V-doped 4H-SiC (P6₃mc, 1.3×10²¹ cm⁻³, 2.78% of C sites substituted), neutral periodic dopants at a hexagonal site (4 Si neighbours), undoped r2SCAN lattice, m site symmetry, no spin-orbit / HSE06 on r2SCAN geometries (remark: not checked against measurements; another form is close in energy, and other methods may prefer it) / calculated E − E_VBM of the second-lowest majority-spin impurity band in the gap, band average: 0.76 eV / calculated bottom of the second-lowest majority-spin impurity band in the gap above the valence band edge: 0.53 eV / calculated upper edge of the second-lowest majority-spin in-gap impurity band relative to the VBM: 1.01 eV / filling fraction of the second-lowest in-gap impurity band in the majority-spin channel: 100 % / V site projection of the second-lowest spin-majority in-gap defect band: 49 % / neighbor-atom character around V of the second-lowest in-gap impurity band in the majority-spin channel: 19 %
2H-MoSe₂ (space group P63/mmc) doped with 2.0×10²¹ cm⁻³ fluorine occupying 6.25% of the selenium sites, layered bulk, q = 0 dopants in a periodic supercell, cell fixed at the host r2SCAN+rVV10 lattice, dopant site m, spin-orbit coupling not included / TASK on r2SCAN+rVV10 geometries (remark: not checked against measurements; another form is close in energy, and other methods may prefer it) / calculated E − E_VBM of the second-lowest majority-spin impurity band in the gap, band average: 1.24 eV / calculated bottom of the second-lowest majority-spin impurity band in the gap above the valence band edge: 1.01 eV / calculated upper edge of the second-lowest majority-spin in-gap impurity band relative to the VBM: 1.48 eV / filling fraction of the second-lowest in-gap impurity band in the majority-spin channel: 0.0 % / F site projection of the second-lowest spin-majority in-gap defect band: 3 % / neighbor-atom character around F of the second-lowest in-gap impurity band in the majority-spin channel: 80 %